Simulation summary

| Crystal | Space group | Method | Mean atomic volume [Å^3/atom] |
|---|---|---|---|
| BaAg4Ge2 | Cmmm | r2SCAN meta-GGA | 21.5 |